Relaxed structures from a DFT study of interstitial H near the interface of orthorhombic Hf0.5Zr0.5O2(100) on amorphous Al2O3

They can include metastable forms and reference structures, such as a clean host or a free molecule. Learned potentials proposed many of the starting structures, and made any amorphous part.

A periodic cell (Al54HHf25O181Zr25, charge -1), relaxed in r2SCAN:
286
Lattice="11.3069 0 0 0.0483 11.343 0 0 0 24.4208" pbc="T T T"
O 7.103 3.967 0.035
O 6.182 1.592 0.067
O 3.6 8.178 0.096
O 7.498 8.698 0.126
O 4.469 10.778 0.074
O 1.376 3.408 0.152
O 4.679 4.474 0.204
O 8.607 6.13 0.172
O 10.058 10.081 0.374
O 8.95 2.173 0.479
O 11.112 6.452 0.508
O 1.792 10.992 0.51
Zr 6.41 11.096 0.932
Zr 4.125 6.378 1.038
Zr 1.896 1.655 1.133
Zr 8.851 4.252 1.162
Zr 11.079 8.321 1.235
Hf 5.529 3.037 1.445
Hf 1.057 5.066 1.419
Hf 3.224 9.737 1.435
Hf 9.854 0.622 1.548
Hf 7.549 7.224 1.528
O 3.772 1.811 1.79
O 10.647 4.009 2.049
O 1.53 8.593 2.047
O 8.151 10.946 1.967
O 5.922 6.184 2.217
O 9.431 7.927 2.443
O 5.08 10.187 2.426
O 0.406 1.132 2.487
O 7.293 3.403 2.542
O 2.784 5.63 2.514
O 6.052 1.202 2.674
O 3.836 7.992 2.696
O 1.63 3.385 2.776
O 8.357 5.666 2.802
O 10.555 10.28 2.842
O 0.357 6.392 3.084
O 2.643 10.923 3.113
O 9.378 1.756 3.21
O 4.859 3.933 3.188
O 7.098 8.533 3.18
Zr 4.349 0.635 3.716
Zr 8.803 9.693 3.746
Zr 11.161 2.874 3.8
Zr 2.095 7.423 3.796
Zr 6.558 5.129 3.877
Hf 5.269 8.632 4.014
Hf 7.538 1.841 4.069
Hf 3.06 4.081 4.122
Hf 9.872 6.376 4.089
Hf 0.785 10.896 4.091
O 3.173 1.994 4.637
O 10.031 4.334 4.643
O 0.891 8.838 4.605
O 7.636 11.105 4.638
O 5.428 6.629 4.663
O 0.121 1.267 5.132
O 2.393 5.819 5.104
O 9.155 8.102 5.13
O 4.752 10.361 5.082
O 6.965 3.54 5.165
O 5.729 1.412 5.33
O 1.346 3.513 5.423
O 8.116 5.804 5.377
O 3.556 8.148 5.354
O 10.332 10.363 5.416
O 8.812 1.986 5.819
O 4.409 4.353 5.769
O 11.106 6.561 5.813
O 2.027 11.023 5.8
O 6.539 8.764 5.937
Zr 2.012 1.686 6.426
Zr 8.762 4.044 6.406
Zr 4.23 6.384 6.411
Zr 11.051 8.636 6.415
Zr 6.379 11.063 6.43
Hf 0.952 5.103 6.73
H 5.939 8.732 6.707
Hf 9.955 0.59 6.751
Hf 5.497 2.978 6.777
Hf 7.913 7.324 6.775
Hf 3.323 9.768 6.769
O 6.122 6.266 7.218
O 10.562 3.945 7.287
O 1.546 8.589 7.289
O 8.27 10.809 7.326
O 3.681 2.227 7.525
O 2.735 5.634 7.649
O 0.467 1.08 7.753
O 7.285 3.432 7.766
O 9.612 7.928 7.805
O 5.234 9.977 7.903
O 6.14 1.202 7.987
O 8.521 5.668 7.986
O 3.92 7.919 7.993
O 10.625 10.2 8.03
O 1.509 3.443 8.114
O 0.401 6.261 8.446
O 9.392 1.751 8.482
O 4.978 4.129 8.505
O 7.236 8.367 8.508
O 2.66 10.746 8.521
Zr 4.334 0.514 8.871
Zr 6.673 5.216 9.025
Zr 2.149 7.339 8.995
Zr 11.099 2.843 9.087
Zr 8.804 9.702 9.084
Hf 3.148 3.863 9.298
Hf 0.792 10.79 9.313
Hf 7.593 1.868 9.433
Hf 9.945 6.408 9.395
Hf 5.405 8.573 9.477
O 5.399 6.537 9.853
O 0.924 8.769 9.9
O 3.229 1.898 10.003
O 10.111 4.381 10.021
O 7.723 11.188 9.973
O 2.503 5.657 10.193
O 0.191 1.166 10.339
O 7.072 3.626 10.338
O 9.338 8.115 10.454
O 8.111 5.908 10.566
O 4.739 10.34 10.574
O 10.311 10.428 10.639
O 5.831 1.385 10.739
O 3.524 8.042 10.665
O 1.337 3.422 10.756
O 6.849 8.926 11.007
O 8.92 2.034 11.162
O 4.39 4.198 11.228
O 11.171 6.6 11.186
O 2.068 10.853 11.219
Zr 1.908 1.506 11.553
Zr 4.116 6.231 11.623
Zr 8.642 4.169 11.668
Zr 11.088 8.756 11.652
Zr 6.519 10.895 11.7
Hf 0.831 5.016 11.869
Hf 7.908 7.432 11.976
Hf 3.411 9.524 12.116
Hf 10.029 0.615 12.17
Hf 5.331 2.711 12.223
O 5.921 6.868 12.333
O 10.476 4.126 12.67
O 2.357 5.92 12.726
O 8.458 10.699 12.719
O 3.432 1.95 12.807
O 1.516 8.527 12.81
O 0.397 1.628 12.966
O 7.097 3.391 12.969
O 8.337 5.718 13.12
O 9.699 8.088 13.148
O 11.119 10.355 13.135
O 6.102 0.91 13.24
O 5.224 9.772 13.223
O 3.822 7.694 13.447
O 9.422 1.988 13.919
O 1.377 3.872 13.93
Al 5.637 7.826 13.884
O 7.41 8.263 13.854
O 2.882 10.452 13.902
Al 10.972 2.976 13.955
Al 2.112 7.162 14.046
O 4.413 3.821 14.143
Al 8.697 9.523 14.08
Al 2.902 2.908 14.203
Al 1.214 9.921 14.194
Al 7.909 2.738 14.368
O 0.32 6.377 14.493
Al 7.688 5.758 14.756
O 5.94 6.097 14.793
Al 10.191 7.363 14.755
Al 6.413 0.327 14.856
Al 4.23 9.95 15.002
Al 4.483 5.195 15.196
O 1.584 8.432 15.299
O 7.8 10.56 15.276
O 8.082 4.151 15.43
Al 0.969 4.962 15.408
O 2.763 5.829 15.37
O 10.04 9.059 15.427
O 6.993 1.82 15.508
O 5.278 8.522 15.503
O 2.376 2.124 15.589
O 10.806 3.872 15.6
O 0.787 10.986 15.643
O 8.932 6.605 15.754
O 5.077 11.321 15.821
Al 1.672 0.908 16.511
O 3.248 9.936 16.525
Al 11.032 9.97 16.595
Al 9.368 4 16.659
O 4.456 4.896 16.951
Al 6.127 8.15 17.002
Al 2.218 8.643 16.95
Al 8.23 10.303 16.967
Al 7.326 1.99 17.199
O 1.169 5.225 17.232
O 9.077 2.336 17.275
O 7.864 8.634 17.345
O 6.655 6.46 17.43
Al 2.927 5.665 17.463
O 9.832 10.911 17.457
Al 4.345 10.997 17.493
O 0.481 1.408 17.747
Al 8.562 6.886 17.674
O 7.314 0.295 17.762
O 3.092 7.384 17.778
O 0.729 9.177 17.825
O 2.79 0.625 17.865
O 6.443 3.216 17.929
Al 5.945 4.86 17.908
O 5.348 9.418 17.931
O 8.982 5.08 18
Al 10.124 1.22 18.183
O 10.335 7.153 18.261
Al 0.218 5.85 18.6
O 5.062 0.298 19.003
Al 1.643 1.089 19.174
O 3.106 5.346 19.294
Al 0.043 8.338 19.31
Al 6.891 0.099 19.471
O 1.212 6.997 19.498
Al 4.991 9.222 19.613
O 1.66 2.844 19.747
O 5.854 4.951 19.673
O 7.979 6.819 19.721
O 10.176 2.095 19.764
O 10.843 4.731 19.779
Al 3.054 7.24 19.758
O 3.213 9.207 19.838
O 4.984 7.483 19.869
Al 9.033 5.138 19.96
O 0.522 11.193 19.979
O 8.738 0.155 20.061
O 9.825 8.905 20.138
Al 3.038 3.885 20.238
O 4.435 2.839 20.315
O 8.114 3.696 20.311
Al 6.304 6.469 20.34
Al 4.44 1.085 20.438
O 6.788 1.63 20.36
Al 0.062 3.19 20.407
O 6.41 10.008 20.355
O 2.758 0.551 20.513
Al 6.264 3.381 20.453
Al 8.579 1.964 20.636
Al 2.047 10.246 20.745
Al 10.236 10.599 20.66
O 0.82 8.943 20.974
Al 8.899 7.702 21.147
O 9.308 5.994 21.57
O 3.032 7.171 21.797
O 2.498 4.299 21.929
O 4.998 0.3 21.957
O 7.735 8.712 22.048
O 0.192 2.757 22.117
O 6.42 6.262 22.074
Al 6.317 10.3 22.104
O 6.214 3.525 22.268
O 8.722 2.063 22.4
O 0.454 6.358 22.436
Al 0.263 8.117 22.413
O 2.775 10.1 22.412
O 10.29 10.574 22.411
Al 2.113 5.905 22.638
O 5.289 8.897 22.552
Al 3.585 8.555 22.793
Al 1.773 2.983 22.906
O 9.857 7.992 22.901
Al 3.632 0.148 23.093
Al 6.579 7.783 23.12
Al 10.045 6.002 23.3
O 2.717 1.605 23.373
Al 7.274 2.498 23.385
Al 10.163 2.471 23.423
Al 6.039 4.983 23.395
Al 8.836 9.589 23.41
O 7.43 10.877 23.378
O 10.013 4.227 23.771
O 0.803 8.943 23.833
Al 0.232 10.684 23.822
O 11.126 1.104 24.232
O 5.896 6.68 24.321
O 2.398 5.834 24.366

A periodic cell (Al54HHf25O181Zr25, net moment 1 μB), relaxed in r2SCAN:
286
Lattice="11.3069 0 0 0.0483 11.343 0 0 0 24.4208" pbc="T T T"
O 7.099 3.966 0.038
O 6.19 1.591 0.08
O 3.594 8.183 0.086
O 7.49 8.712 0.128
O 4.472 10.779 0.075
O 1.374 3.413 0.151
O 4.679 4.476 0.209
O 8.603 6.134 0.167
O 10.056 10.093 0.372
O 8.96 2.179 0.487
O 11.11 6.457 0.515
O 1.794 10.995 0.514
Zr 6.413 11.089 0.927
Zr 4.123 6.385 1.034
Zr 1.899 1.661 1.129
Zr 8.849 4.258 1.152
Zr 11.071 8.332 1.22
Hf 5.526 3.039 1.447
Hf 1.056 5.065 1.413
Hf 3.223 9.736 1.426
Hf 9.861 0.625 1.544
Hf 7.534 7.221 1.517
O 3.776 1.808 1.791
O 1.52 8.594 2.048
O 8.154 10.955 1.972
O 10.643 4.009 2.052
O 5.921 6.164 2.215
O 9.425 7.928 2.436
O 5.067 10.2 2.44
O 0.411 1.131 2.49
O 7.296 3.402 2.549
O 2.78 5.637 2.521
O 6.049 1.204 2.696
O 3.844 7.985 2.672
O 1.631 3.393 2.773
O 8.354 5.671 2.805
O 10.564 10.279 2.842
O 0.343 6.366 3.1
O 7.076 8.547 3.144
O 2.641 10.911 3.121
O 9.387 1.754 3.218
O 4.863 3.937 3.197
Zr 4.34 0.628 3.72
Zr 8.807 9.665 3.715
Zr 11.156 2.882 3.778
Zr 2.081 7.413 3.767
Zr 6.559 5.128 3.876
Hf 5.255 8.64 4.012
Hf 7.546 1.839 4.054
Hf 3.069 4.091 4.122
Hf 9.867 6.361 4.09
Hf 0.799 10.883 4.092
O 3.171 2.014 4.612
O 10.002 4.32 4.649
O 0.855 8.839 4.609
O 7.68 11.092 4.635
O 5.424 6.646 4.656
O 0.146 1.266 5.131
O 2.39 5.815 5.137
O 9.172 8.092 5.133
O 4.738 10.369 5.124
O 6.953 3.521 5.174
O 3.395 8.165 5.277
O 5.784 1.332 5.359
O 1.317 3.535 5.409
O 8.104 5.8 5.395
O 10.338 10.373 5.423
O 8.822 1.986 5.83
O 4.388 4.313 5.803
O 11.104 6.551 5.831
O 2.099 11.058 5.82
O 6.627 8.814 5.892
H 5.772 8.461 6.348
Zr 1.96 1.765 6.405
Zr 8.765 4.04 6.413
Zr 4.231 6.451 6.398
Zr 11.023 8.634 6.397
Zr 6.514 11 6.418
Hf 9.989 0.604 6.732
Hf 5.49 2.913 6.739
Hf 0.989 5.139 6.731
Hf 3.29 9.668 6.737
Hf 7.893 7.323 6.786
O 3.803 1.711 7.284
O 10.601 3.951 7.289
O 6.127 6.244 7.261
O 1.531 8.577 7.293
O 8.32 10.809 7.319
O 0.467 1.099 7.742
O 2.749 5.657 7.741
O 7.269 3.413 7.772
O 9.586 7.931 7.82
O 5.092 10.192 7.799
O 6.164 1.158 8.03
O 8.501 5.654 8.003
O 3.864 7.979 8.047
O 10.652 10.207 8.033
O 1.627 3.38 8.055
O 9.406 1.767 8.486
O 4.905 3.97 8.497
O 0.389 6.25 8.469
O 7.193 8.471 8.472
O 2.703 10.809 8.489
Zr 4.394 0.584 9.049
Zr 6.623 5.165 9.018
Zr 2.117 7.373 9.034
Zr 11.122 2.862 9.057
Zr 8.851 9.712 9.101
Hf 0.839 10.817 9.294
Hf 7.615 1.863 9.428
Hf 3.101 4.024 9.363
Hf 9.919 6.39 9.397
Hf 5.401 8.572 9.417
O 5.362 6.536 9.834
O 3.198 1.968 9.931
O 0.928 8.811 9.919
O 10.073 4.359 10.007
O 7.717 11.179 9.973
O 0.202 1.186 10.311
O 2.44 5.728 10.277
O 7.012 3.586 10.375
O 9.314 8.118 10.45
O 4.748 10.33 10.515
O 8.07 5.894 10.557
O 10.31 10.444 10.639
O 5.741 1.351 10.714
O 1.315 3.477 10.731
O 3.529 8.061 10.691
O 6.797 8.899 11.012
O 8.893 2.021 11.173
O 4.365 4.235 11.226
O 11.14 6.608 11.201
O 2.117 10.911 11.191
Zr 1.89 1.553 11.538
Zr 8.63 4.171 11.671
Zr 4.11 6.277 11.661
Zr 11.07 8.77 11.667
Zr 6.524 10.87 11.71
Hf 0.82 5.049 11.911
Hf 7.894 7.427 11.978
Hf 3.401 9.545 12.123
Hf 10.017 0.621 12.178
Hf 5.348 2.749 12.21
O 5.918 6.851 12.349
O 10.461 4.124 12.67
O 8.453 10.686 12.711
O 3.437 1.979 12.765
O 2.362 5.933 12.761
O 1.516 8.544 12.804
O 0.396 1.643 12.945
O 7.102 3.405 12.985
O 8.333 5.723 13.118
O 11.124 10.369 13.127
O 6.122 0.93 13.218
O 9.69 8.095 13.15
O 5.213 9.804 13.195
O 3.824 7.717 13.458
O 7.396 8.273 13.843
O 9.426 1.977 13.92
O 1.373 3.879 13.917
Al 5.638 7.814 13.903
O 2.875 10.463 13.906
Al 10.971 2.98 13.959
O 4.419 3.826 14.126
Al 2.114 7.175 14.067
Al 8.685 9.522 14.091
Al 2.905 2.913 14.186
Al 1.208 9.933 14.206
Al 7.92 2.739 14.378
O 0.318 6.379 14.483
Al 6.405 0.346 14.849
Al 7.691 5.755 14.764
O 5.939 6.098 14.801
Al 10.191 7.37 14.76
Al 4.22 9.963 15.012
Al 4.483 5.188 15.204
O 1.581 8.441 15.303
O 7.789 10.571 15.27
O 8.098 4.154 15.431
Al 0.971 4.967 15.413
O 2.763 5.83 15.372
O 10.04 9.07 15.419
O 6.987 1.832 15.508
O 5.279 8.541 15.5
O 2.362 2.119 15.558
O 10.811 3.872 15.599
O 0.777 10.996 15.643
O 8.927 6.618 15.75
O 5.067 11.338 15.81
Al 1.662 0.921 16.51
O 3.24 9.95 16.53
Al 11.022 9.982 16.6
Al 9.376 3.999 16.671
O 4.45 4.894 16.955
Al 6.121 8.159 17.007
Al 2.215 8.655 16.962
Al 8.217 10.316 16.967
Al 7.322 1.999 17.202
O 1.166 5.236 17.231
O 9.074 2.337 17.28
O 7.858 8.643 17.338
O 6.65 6.469 17.429
Al 2.925 5.672 17.471
O 9.819 10.918 17.455
Al 4.341 11.016 17.495
O 0.471 1.414 17.746
Al 8.558 6.896 17.68
O 7.299 0.304 17.757
O 3.095 7.393 17.774
O 0.724 9.19 17.825
O 2.789 0.65 17.859
O 6.443 3.228 17.929
Al 5.94 4.87 17.914
O 5.343 9.434 17.927
O 8.985 5.09 17.999
Al 10.115 1.219 18.201
O 10.331 7.167 18.257
Al 0.213 5.864 18.601
O 5.056 0.306 19.008
Al 1.639 1.104 19.173
O 3.105 5.358 19.296
Al 0.039 8.35 19.311
Al 6.889 0.112 19.47
O 1.211 7.011 19.492
Al 4.99 9.238 19.611
O 1.659 2.858 19.745
O 5.848 4.961 19.677
O 7.975 6.827 19.72
O 10.177 2.116 19.769
O 10.842 4.747 19.784
Al 3.053 7.251 19.76
O 3.21 9.219 19.836
O 4.984 7.497 19.866
O 8.746 0.174 20.041
Al 9.031 5.147 19.964
O 0.517 11.204 19.974
O 9.82 8.915 20.14
Al 3.038 3.895 20.239
O 4.434 2.848 20.316
O 8.11 3.708 20.316
Al 6.299 6.479 20.343
Al 4.434 1.095 20.441
O 6.79 1.64 20.362
Al 0.064 3.207 20.41
O 6.413 10.018 20.354
O 2.752 0.563 20.512
Al 6.26 3.39 20.455
Al 8.58 1.979 20.637
Al 2.043 10.258 20.742
Al 10.234 10.609 20.658
O 0.816 8.954 20.973
Al 8.894 7.712 21.145
O 9.303 6.006 21.572
O 3.028 7.178 21.793
O 2.498 4.307 21.93
O 4.995 0.309 21.958
O 7.733 8.72 22.05
O 0.194 2.766 22.119
O 6.412 6.269 22.079
Al 6.314 10.309 22.101
O 6.209 3.528 22.272
O 8.72 2.07 22.404
O 0.451 6.366 22.439
Al 0.26 8.125 22.41
O 2.77 10.111 22.411
O 10.284 10.583 22.409
O 5.285 8.906 22.548
Al 2.112 5.912 22.637
Al 3.581 8.564 22.784
Al 1.775 2.989 22.905
O 9.856 8.001 22.91
Al 3.632 0.154 23.095
Al 6.574 7.792 23.118
Al 10.043 6.011 23.297
O 2.719 1.611 23.379
Al 7.267 2.499 23.381
Al 10.165 2.478 23.422
Al 6.037 4.986 23.396
Al 8.834 9.598 23.405
O 7.426 10.886 23.377
O 10.014 4.234 23.773
O 0.801 8.952 23.83
Al 0.233 10.693 23.815
O 11.131 1.11 24.231
O 5.897 6.691 24.328
O 2.397 5.838 24.368

A periodic cell (Al54HHf25O181Zr25, charge +1), relaxed in r2SCAN:
286
Lattice="11.3069 0 0 0.0483 11.343 0 0 0 24.4208" pbc="T T T"
O 7.11 3.953 0.019
O 6.204 1.584 0.076
O 3.61 8.181 0.1
O 4.481 10.786 0.088
O 1.376 3.413 0.151
O 4.693 4.477 0.22
O 8.606 6.14 0.169
O 7.48 8.731 0.152
O 10.065 10.095 0.377
O 9.011 2.183 0.521
O 11.117 6.458 0.527
O 1.803 10.989 0.528
Zr 6.434 11.07 0.912
Zr 4.131 6.377 1.035
Zr 1.907 1.659 1.121
Zr 8.859 4.255 1.139
Zr 11.087 8.337 1.22
Hf 5.538 3.027 1.442
Hf 1.064 5.068 1.407
Hf 3.232 9.732 1.431
Hf 9.879 0.621 1.543
Hf 7.543 7.223 1.518
O 3.784 1.812 1.795
O 8.171 10.946 1.988
O 10.646 4.034 2.071
O 1.535 8.58 2.057
O 5.923 6.187 2.232
O 9.438 7.925 2.445
O 5.089 10.179 2.442
O 0.421 1.132 2.497
O 7.306 3.398 2.547
O 2.788 5.634 2.521
O 6.061 1.197 2.692
O 3.841 7.987 2.715
O 1.635 3.389 2.768
O 8.362 5.668 2.803
O 10.6 10.257 2.843
O 0.367 6.381 3.121
O 2.655 10.909 3.128
O 9.399 1.741 3.234
O 4.877 3.933 3.206
O 7.103 8.523 3.195
Zr 4.345 0.634 3.709
Zr 8.83 9.669 3.706
Zr 11.158 2.888 3.775
Zr 2.093 7.417 3.786
Zr 6.579 5.125 3.864
Hf 7.552 1.838 4.045
Hf 5.272 8.648 4.014
Hf 3.069 4.084 4.097
Hf 9.872 6.36 4.083
Hf 0.811 10.902 4.091
O 3.17 2.012 4.611
O 0.937 8.856 4.649
O 7.676 11.072 4.647
O 10.009 4.322 4.66
O 5.429 6.61 4.687
O 0.149 1.275 5.141
O 2.413 5.823 5.133
O 9.169 8.097 5.146
O 4.738 10.385 5.116
O 6.952 3.524 5.178
O 5.79 1.345 5.354
O 1.321 3.55 5.402
O 8.114 5.795 5.392
O 3.565 8.135 5.376
O 10.358 10.367 5.417
O 8.813 1.976 5.837
O 4.348 4.287 5.83
O 11.116 6.565 5.828
O 2.097 11.076 5.831
O 6.534 8.77 5.934
Zr 1.962 1.792 6.409
Zr 8.767 4.029 6.414
Zr 4.237 6.35 6.406
Zr 11.026 8.637 6.408
Zr 6.52 11.038 6.41
Hf 9.998 0.6 6.736
Hf 0.974 5.14 6.731
H 5.903 8.709 6.67
Hf 3.258 9.703 6.74
Hf 5.499 2.903 6.752
Hf 7.903 7.305 6.782
O 6.109 6.233 7.247
O 3.807 1.698 7.291
O 10.604 3.955 7.295
O 1.558 8.572 7.293
O 8.319 10.796 7.312
O 0.479 1.093 7.748
O 2.751 5.651 7.718
O 7.272 3.411 7.778
O 9.591 7.924 7.819
O 5.097 10.181 7.772
O 6.168 1.158 8.027
O 8.495 5.654 8.002
O 3.946 7.95 7.993
O 10.658 10.198 8.031
O 1.633 3.38 8.057
O 9.414 1.76 8.484
O 4.905 3.974 8.496
O 0.408 6.259 8.47
O 7.183 8.454 8.453
O 2.713 10.785 8.506
Zr 6.638 5.153 9.035
Zr 2.154 7.375 9.019
Zr 4.4 0.574 9.062
Zr 11.13 2.853 9.066
Zr 8.85 9.702 9.106
Hf 0.839 10.809 9.308
Hf 7.628 1.854 9.441
Hf 3.108 4.002 9.383
Hf 9.935 6.381 9.403
Hf 5.41 8.558 9.45
O 5.379 6.522 9.838
O 3.203 1.951 9.937
O 0.942 8.793 9.913
O 10.081 4.351 10.007
O 7.719 11.171 9.968
O 0.204 1.181 10.319
O 2.459 5.726 10.258
O 7.019 3.582 10.374
O 9.322 8.107 10.444
O 4.758 10.322 10.513
O 8.08 5.885 10.559
O 10.317 10.433 10.634
O 5.748 1.346 10.72
O 1.326 3.47 10.739
O 3.545 8.056 10.67
O 6.822 8.895 11.002
O 8.896 2.011 11.172
O 4.369 4.221 11.229
O 11.139 6.594 11.204
O 2.118 10.901 11.191
Zr 1.889 1.54 11.555
Zr 8.633 4.164 11.681
Zr 4.114 6.264 11.663
Zr 11.08 8.758 11.668
Zr 6.528 10.865 11.722
Hf 0.817 5.036 11.922
Hf 7.906 7.419 11.985
Hf 3.402 9.533 12.129
Hf 10.018 0.612 12.192
Hf 5.348 2.738 12.233
O 5.923 6.853 12.341
O 10.46 4.11 12.675
O 8.457 10.68 12.714
O 3.437 1.969 12.775
O 2.366 5.925 12.752
O 1.524 8.534 12.798
O 0.398 1.634 12.955
O 7.109 3.394 12.989
O 8.333 5.715 13.121
O 9.696 8.089 13.148
O 11.134 10.361 13.121
O 6.123 0.922 13.227
O 5.217 9.795 13.178
O 3.828 7.707 13.445
O 7.4 8.27 13.842
O 9.427 1.968 13.923
O 1.374 3.875 13.914
Al 5.64 7.809 13.9
O 2.88 10.454 13.904
Al 10.973 2.971 13.972
O 4.424 3.818 14.124
Al 2.118 7.165 14.067
Al 8.686 9.518 14.1
Al 2.906 2.91 14.194
Al 1.211 9.928 14.213
Al 7.924 2.736 14.39
O 0.324 6.371 14.475
Al 7.695 5.755 14.772
O 5.941 6.095 14.793
Al 10.201 7.368 14.763
Al 6.407 0.348 14.864
Al 4.218 9.961 15.023
Al 4.487 5.183 15.204
O 1.588 8.435 15.299
O 7.79 10.571 15.275
O 8.101 4.153 15.438
Al 0.974 4.963 15.417
O 2.768 5.823 15.364
O 10.048 9.07 15.414
O 6.983 1.838 15.52
O 5.278 8.539 15.493
O 2.357 2.12 15.564
O 10.814 3.868 15.603
O 0.779 10.995 15.644
O 8.935 6.617 15.749
O 5.064 11.337 15.813
Al 1.664 0.919 16.518
O 3.236 9.951 16.534
Al 11.021 9.985 16.604
Al 9.38 3.998 16.678
O 4.455 4.889 16.953
Al 6.122 8.157 17.004
Al 2.214 8.651 16.963
Al 8.214 10.316 16.975
Al 7.322 2.002 17.216
O 1.17 5.239 17.232
O 9.075 2.337 17.285
O 7.86 8.641 17.336
O 6.654 6.466 17.421
Al 2.93 5.668 17.477
O 9.817 10.918 17.459
Al 4.34 11.013 17.502
Al 8.561 6.897 17.683
O 7.297 0.305 17.765
O 0.472 1.409 17.752
O 3.1 7.391 17.772
O 0.723 9.188 17.824
O 2.793 0.652 17.867
Al 5.943 4.871 17.915
O 5.345 9.431 17.922
O 6.442 3.223 17.961
O 8.981 5.09 18.003
Al 10.116 1.218 18.207
O 10.334 7.165 18.262
Al 0.219 5.864 18.605
O 5.056 0.285 19.023
Al 1.641 1.104 19.18
O 3.107 5.359 19.298
Al 0.042 8.35 19.313
Al 6.895 0.107 19.479
O 1.216 7.014 19.495
Al 4.992 9.246 19.608
O 1.659 2.858 19.749
O 5.846 4.971 19.675
O 7.974 6.83 19.722
O 10.177 2.115 19.776
O 10.843 4.748 19.785
Al 3.058 7.255 19.759
O 3.212 9.222 19.837
O 4.984 7.505 19.869
O 8.75 0.173 20.05
Al 9.032 5.147 19.965
O 0.521 11.203 19.979
O 9.824 8.915 20.145
Al 3.041 3.893 20.236
O 4.435 2.843 20.299
O 8.11 3.708 20.321
Al 6.298 6.485 20.345
Al 4.435 1.093 20.445
O 6.792 1.636 20.372
Al 0.064 3.208 20.412
Al 6.258 3.389 20.425
O 6.425 10.008 20.358
O 2.752 0.565 20.525
Al 8.583 1.979 20.645
Al 2.047 10.258 20.748
Al 10.239 10.608 20.662
O 0.819 8.954 20.979
Al 8.894 7.712 21.142
O 9.306 6.009 21.574
O 3.033 7.179 21.801
O 2.505 4.302 21.932
O 5.004 0.309 21.964
O 0.193 2.764 22.122
O 6.413 6.276 22.082
O 7.742 8.717 22.067
Al 6.321 10.305 22.101
O 6.185 3.538 22.252
O 8.713 2.073 22.418
O 0.456 6.363 22.448
Al 0.267 8.122 22.413
O 2.776 10.11 22.421
O 10.288 10.58 22.414
Al 2.118 5.908 22.635
O 5.29 8.909 22.562
Al 3.586 8.562 22.791
Al 1.776 2.985 22.902
O 9.865 8 22.925
Al 3.641 0.153 23.098
Al 6.576 7.793 23.125
Al 7.226 2.502 23.335
Al 10.048 6.016 23.294
O 2.724 1.61 23.389
Al 10.169 2.477 23.427
Al 6.043 4.989 23.389
Al 8.848 9.598 23.404
O 7.436 10.886 23.377
O 10.023 4.239 23.776
O 0.813 8.949 23.835
Al 0.245 10.69 23.812
O 11.151 1.105 24.229
O 5.912 6.685 24.337
O 2.408 5.836 24.368
